Computed values

An O atom (bonded to 1 W at 1.74 Å and 1 Ga at 2.01 Å with an angle of 140°; bonded to the added W; 6.1 Å into the amorphous InGaZnO4 from the interface) at W on Ga's site with added H (charge +4; 5.9 Å into the amorphous InGaZnO4 from the interface) in a stack of a-SiO<sub>2</sub>/a-InGaZnO<sub>4</sub> stack (model 2) was studied in r²SCAN ΔSCF on HSE06 geometries (remark: atoms' shifts narrowly missed their lab check; one small model of the interface; includes a wider rearrangement of the stack), where its O 1s CLS vs. mean BE inside defect-free a-InGaZnO<sub>4</sub> equals 1.27 eV.
Within PBEsol ΔSCF on r²SCAN+rVV10 geometries, a surface Al atom (bonded to 6 O; 0.7 Å below the adsorbate-free surface's top heavy atom) beside reacted SiCl4 (split into Cl3Si (on Al and O) and Cl (on Al)) on clean (0001)-oriented α-Al<sub>2</sub>O<sub>3</sub> surface (surface concentration Γ = 0.73 nm⁻²) (remark: its lab check passed, but had no case like this; its calibration, in a metal, may not carry over; other products may be lower) is found to have an E<sub>B</sub>(Al 2p3/2) (adsorbate-free surface E<sub>vac</sub> = 0, calibrated to one experimental line) of 78.65 eV.
gaseous AlFI (name: fluoroiodoaluminium) was studied in binary-encounter-Bethe (BEB) theory on Hartree-Fock orbitals with an ωB97M-V threshold (remark: not checked against measurements), where its maximum total electron-impact ionization cross section equals 8.84 Å² and its electron energy at the ionization cross section maximum equals 60 eV.
gaseous Ru(MeCp)2 (name: bis(methylcyclopentadienyl)ruthenium) was studied in binary-encounter-Bethe (BEB) theory on Hartree-Fock orbitals with an ωB97M-V threshold (remark: not checked against measurements; Hartree-Fock's electronic state may differ from DFT's), where its σ<sub>ion</sub> (total, electron impact, 8 eV) equals 0.265 Å², its σ<sub>ion</sub> (total, electron impact, 10 eV) equals 1.30 Å², its σ<sub>ion</sub> (total, electron impact, 12 eV) equals 3.20 Å², its σ<sub>ion</sub> (total, electron impact, 15 eV) equals 6.27 Å², its σ<sub>ion</sub> (total, electron impact, 20 eV) equals 12.9 Å² and its σ<sub>ion</sub> (total, electron impact, 30 eV) equals 22.8 Å².
F at the (10-12)[1-210] symmetric tilt grain boundary in hcp Ru (substituting for Ru, 1.46 solute atoms per nm²) was studied in r²SCAN + Landauer transport (remark: this method missed its lab check on pure metals' clean boundaries; may not be converged), where its solute-induced increase in specific grain boundary resistance equals 0.063 fΩ m², its specific resistance equals 0.606 fΩ m², its mean electron reflection probability equals 51.4 % and its Landauer conductance per unit area equals 0.8475 ×10¹⁵ S/m².
Within rev-vdW-DF2, an adlayer of CH3 on Si-terminated NiSi2(111) (1.15 nm² cell) is found to have a φ (coverage 7.8 nm⁻²) of 3.87 eV and a q<sub>Bader</sub> per adsorbate (average, 7.8 nm⁻²) of -0.63 e.
Within ωB97M-V//r²SCAN+rVV10, bis(2,4-dimethylpentadienyl)ruthenium adsorbed on AlN(0001) with three NH<sub>2</sub> and one NH<sub>3</sub> per four surface Al atoms (1.00 nm² of surface per supercell) (remark: not checked against measurements; the polar slab has an unscreened field) is found to have a ΔE<sub>ads</sub> for the molecularly adsorbed state (negative = stable) of -0.85 eV.
Ruddlesden-Popper Ba3Ti2O7 ((001) film at 0% biaxial strain, space group Fmm2, the ideal Ruddlesden-Popper cell's axes a ≤ b, single domain at 0 K and fixed strain) was studied in r²SCAN+rVV10 with PBEsol's Born charges and ε∞ (remark: this method missed its lab check; functionals disagree on how polar it is; the cell is polar, so this may be a frozen ferroelectric's response), where its smallest principal value of the zero-frequency dielectric tensor equals 27.6, its middle eigenvalue of ε<sub>static</sub> equals 44.2 and its largest principal static dielectric constant equals 72.2.
Within ωB97X-D3(BJ), gaseous CoF3 (name: cobalt trifluoride) is found to have a Co–F distance (center to ligand) of 1.722 angstrom and a ∠F–Co–F of 120 degrees.
Within HSE06-D3(BJ)//r²SCAN+rVV10, the reaction Te (adatom) + Ge (top layer) → Te (top layer) + Ge (adatom) (incorporation of an adatom) on clean Si(001)-2×1, with its top layer of Ge (2.36 nm² cell) (remark: not checked against measurements; includes a rearrangement of the surface) is found to have an incorporation energy (negative if favourable) of -0.35 eV.
Ni-Al divacancy in Ni5Al3 (Cmmm) (with the a axis shorter than b) was studied in PBEsol + transition-state theory with r²SCAN vibrations (remark: the same calculation in r2SCAN missed its lab check on diffusion in compounds; a lower path may exist), where its log₁₀ of the defect's own diffusivity parallel to a (cm²/s, not multiplied by defect concentration) at 300 °C equals -16.2.
A nearest-neighbor H<sub>i</sub>–As<sub>Ga</sub> pair in As1 Ga1 (charge -1, atom: As with 3 Ga at 2.41 Å and 1 As at 2.96 Å, 3.0 Å from the defect) was studied in HSE06 ΔSCF on r²SCAN geometries (remark: such values missed their lab check; one k-point can split like atoms by about 0.3 eV), where its As 3d core-level shift relative to the perfect crystal equals -0.92 eV.
the GaH<sub>2</sub>(AsH<sub>3</sub>) + H channel of gas-phase GaH<sub>3</sub>(AsH<sub>3</sub>) dissociation was studied in ωB97M-V//ωB97X-D3(BJ) (remark: not checked against measurements), where its 0 K bond dissociation energy equals 3.45 eV.
Within r2SCAN, an O atom (bonded to 2 In and 2 Zn; 3.42 Å from the defect) at an O vacancy holding one H (charge +1; as H on metal; the missing O was bonded to 2 In and 1 Zn; nearest metals Zn at 1.9 Å, In at 1.9 Å, In at 2.1 Å, Zn at 3.4 Å and Zn at 3.5 Å) in a-InZnO (In:Zn = 1:1) (remark: such values missed their lab check; a learned potential made the glass; the sign means little, as η is near 1) is found to have a ¹⁷O C_Q of 2.72 MHz and a quadrupole asymmetry parameter η of 0.95.
An O atom (neighbours Ga at 1.85 Å (which has 4 O), Zn at 1.99 Å (4 O), In at 2.07 Å (5 O)) in InGaZnO<sub>4</sub> (amorphous, low density, 4.75 g/cm³) (melt-quench model no. 4, without defects, 1 eV smearing, energy calibration from the experimental ZnO peak position) was studied in LAK with a full core hole on r²SCAN geometries (remark: such values missed their lab check; a learned potential made the glass), where its O K-edge onset energy (σ = 0.25 Mb) equals 531.57 eV, its center of mass of the O K-edge XAS spectrum between 528 and 548 eV equals 538.59 eV, its oxygen K-edge absorption peak energy (1st of 3 peaks) equals 533.2 eV, its O K-edge absorption peak energy (2nd of 3 peaks) equals 535.6 eV and its O K-edge XANES peak position (peak 3 of 3) equals 539.3 eV.
Within PBEsol, a supported Mn_6 cluster on a graphene sheet (most stable structure located, not reacted with the substrate) (remark: the same calculation in r2SCAN+rVV10 missed its lab check; a cluster changed between flat and heaped in this method; the flat form may be barely stable, or a saddle) is found to have an E<sub>b</sub>/n relative to isolated adatoms (positive = attractive) of 1.77 eV, a detachment energy of one atom to an isolated adatom of 2.68 eV, a binding energy per atom relative to free atoms (positive = bound) of 2.25 eV, a fragmentation energy, N → 4 + 2 atoms, both fragments adsorbed of 3.58 eV and a fragmentation energy, N → 3 + 3 atoms, both fragments adsorbed of 3.29 eV.